HfZrN₂O [I4mm, no. 107] by PBEsol => ΔHf -2.21 eV atom⁻¹
Cd₅Se₃Te₂ [R3m, no. 160] by SOGGA (remark: doubtful: it includes the strain energy of another functional's geometry) => ΔHf -0.42 eV atom⁻¹
Nb₂Mo₃ [R-3m, no. 166] by r2SCAN => ΔHf -0.12 eV atom⁻¹
Fe₂Co₅Ni₂Pd₃ [C2/m, no. 12] by HSE06 (remark: doubtful: it includes the strain energy of another functional's geometry) => ΔHf -0.18 eV atom⁻¹
Mg₃Y₃IrPt₂ [P-62m, no. 189] by PBEsol => ΔHf -0.81 eV atom⁻¹
SrCa₃MgZn₃ [Fmmm, no. 69] by PBEsol => ΔHf -0.14 eV atom⁻¹
Rb₂SrSnTe₄ [I-42m, no. 121] by PBEsol => ΔHf -0.91 eV atom⁻¹
La₃AuGa₂ [P4/mmm, no. 123] by r2SCAN-L (remark: doubtful: it includes the strain energy of another functional's geometry) => ΔHf -0.66 eV atom⁻¹